Simulation summary

compound; symmetry; system; functional; remark; result
gas-phase reaction BH₂Br + H₂ → BH₃ + HBr; -; -; transition-state theory with Eckart tunneling on PW6B95-D3(BJ)//ωB97X-D3(BJ); the same calculation in ωB97M-V missed its lab check on rates; "log10 of the high-pressure-limit rate constant (cm³ molecule⁻¹ s⁻¹) at 100 °C -24.2; log10 of the high-pressure-limit rate constant (cm³ molecule⁻¹ s⁻¹) at 200 °C -21.6; log10 of the high-pressure-limit rate constant (cm³ molecule⁻¹ s⁻¹) at 300 °C -19.8; log10 of the high-pressure-limit rate constant (cm³ molecule⁻¹ s⁻¹) at 400 °C -18.6"
shorted capacitor of tetragonal (P42/nmc) Hf0.5Zr0.5O2 (100) between RuAl(110) electrodes; -; 8 cation planes thick, ordered alloy, clamped to the polar phase's lattice, pseudocubic indices, fourfold axis in the plane along the polar phase's long axis, CsCl-type RuAl strained to fit the film, abrupt single-domain model, at the wider of its two interfaces; r²SCAN+rVV10; not checked against measurements; "areal density of O(film)–Al(electrode) contacts 7.6 per nm²; shortest contact distance between film O and electrode Al atoms 1.80 Å; mean separation of film O and electrode Al atoms in contact across the interface 1.84 Å; areal density of O(film)–Ru(electrode) contacts 8.8 per nm²; shortest contact distance between film O and electrode Ru atoms 2.11 Å; mean separation of film O and electrode Ru atoms in contact across the interface 2.25 Å"
Se-doped 4H-SiC (P6₃mc, 1.3×10²¹ cm⁻³, 2.78% of Si sites substituted); -; neutral dopant in a periodic supercell, quasi-cubic site with 4 C neighbors, undoped r2SCAN lattice parameters, 3m site symmetry, without SOC; HSE06 on r²SCAN geometries; "not checked against measurements; another form is close in energy, and other methods may prefer it; other states lie between the host-like edges"; "calculated ΔEg on doping (host-like band edges) -0.053 eV; calculated gap between occupied and unoccupied bands of the doped supercell at the sampled k-points 0.596 eV"
β-Ga₂O₃; C2/m; pair made of beryllium at the gallium position and indium at the gallium position, charge +1, spin 1, on the Ga site with 4 O at a mean 1.84 Å and the Ga site with 6 O at a mean 2.00 Å, about C1 symmetry; DD-PBE0 on HSE06 geometries; -; "total spin-up minus spin-down population of the Be atoms -0.01 electrons; total spin-up minus spin-down population of the Ga atoms -0.03 electrons; total spin-up minus spin-down population of the In atoms 0.00 electrons; total spin-up minus spin-down population of the O atoms 2.05 electrons"
W₅Si₃; I4/mcm; W₅Si₃-type, (010)[001] shear, other stress components relaxed; r2SCAN; -; "τ_true at shear strain γ = 21% 18.2 GPa; τ_true at shear strain γ = 22.6% 18.2 GPa; τ_true at shear strain γ = 24.5% 18.1 GPa; τ_true at shear strain γ = 28% 17.8 GPa"
Si; -; pair made of bismuth at a substitutional site and chlorine in an interstitial position, global-minimum configuration found for each charge state; r2SCAN; -; "lowest principal elastic dipole moment at charge 0 (positive sign: defect expands the lattice) 15.3 eV; intermediate eigenvalue of the elastic dipole tensor in charge state 0 (positive for lattice expansion) 15.7 eV; maximum eigenvalue of the elastic dipole tensor Pij for q = 0 (positive = expansive) 29.1 eV"
reactant complex of the gas-phase abstraction SiH(N(CH3)2)3 + OH → SiH(N(CH2)(CH3))(N(CH3)2)2 + H2O; -; multiplicity: doublet; PBE0-D3(BJ)//ωB97X-D3(BJ); not checked against measurements; ΔH_298 with respect to the isolated reactants -31.6 kJ/mol
amorphous Ga-Zn-O with Ga:Zn = 1:5; -; "O vacancy holding one H (charge 0; as H on metal; the missing O was bonded to 1 Ga and 2 Zn; nearest metals Ga at 1.6 Å, Zn at 2.1 Å, Zn at 2.9 Å, Zn at 3.1 Å and Zn at 3.5 Å)"; HSE06; "not checked against measurements; a learned potential made the glass"; excess energy over the mean of the next higher and next lower charge states (positive means never the ground state) 0.90 eV